Calculated properties

Li₂NiN (space group P3̄m1, no. 164) (double counting: fixed, bands: r2scan, kelvin: 600) was studied in r2SCAN+DMFT at 600 K with a fixed double counting, paramagnetic, where its paramagnet's gap by DMFT equals 0.0 eV, its paramagnet's largest lasting local moment along one axis by DMFT equals 0.20 μB and its largest instantaneous local moment along one axis by DMFT equals 1.07 μB.
Within r2SCAN+rVV10, the (210) surface of NaBiSn₂Te₄ (space group P4/mmm, no. 123) is found to have a surface energy of 0.36 J/m².
Within r2SCAN+rVV10, Sn₂RuSe₆ (space group C2/m, no. 12) is found to have an energy of formation of -0.43 eV per atom.
Within r2SCAN, Fe₅CoGaGe (space group Pmm2, no. 25) is found to have a largest atomic moment of 2.78 μB, a magnetisation of 1.71 T, a size of the spin polarisation at Fermi level of 30 % and a lead of parallel spins over the best other order of 65.9 meV per magnetic atom.
Within r2SCAN+rVV10, the (213) surface of HgZnSn₂Sb₄ (space group I4̄, no. 82) is found to have a surface energy of 0.59 J/m².
Measurements on Cu0.5Fe2.5O4 (alloy, spinel, Fd-3m) find a saturation moment per atom of 0.723 μB (polycrystal, quenched from 1150 °C). CuFe₅O₈ (space group P2/c, no. 13) was studied in HSE06, where its net moment equals 0.00 μB per atom.
BiInNbTe5 (space group P1) was studied in r2SCAN+rVV10 (remark: the magnetic order is undecided), where its net moment equals 0.01 μB per atom.
Within r2SCAN+rVV10, ScSb₃Te₆ (space group Pm, no. 6) is found to have a net moment of 0.00 μB per atom.
Sn2Ge2Sb5 (space group P-3m1) was studied in r2SCAN+rVV10, where its calculated band gap equals 0.00 eV.
Mo₃Mn₈In (space group P4̄m2, no. 115) (double counting: fixed, bands: pbesol, kelvin: 600) was studied in PBEsol+DMFT at 600 K with a fixed double counting, where its magnetic ions' share of the states at the poorer edge of the gap by DMFT, taken as 0 if there is no gap or a wide band sets it equals 0.00 %.
Hf₅B₂ (space group C2/m, no. 12) was studied in r2SCAN, where its energy of formation equals -0.45 eV per atom.
Within r2SCAN+U+rVV10, FeSbO₃ (space group R3m, no. 160) is found to have a shear modulus of 33 GPa and a Young's modulus of 90 GPa.
CaPt₂O₅ (space group P1̄, no. 2) (spin-paired calculation) was studied in r2SCAN, where its energy of formation equals -1.35 eV per atom.
Al₂C (space group P3̄m1, no. 164) was studied in r2SCAN, where its density equals 2.67 g/cm³, its energy above competing phases equals 92 meV/atom, its cohesive energy equals 5.01 eV/atom and its states at Fermi level equals 0.10 per eV per atom.
FeGa₂N₃ (space group Cmc2₁, no. 36) was studied in r2SCAN, where its energy of formation equals -0.41 eV per atom.
Within r2SCAN+rVV10, BaHgSnTe4 (space group P4/nbm) is found to have a volume of 38.0 Å³ per atom.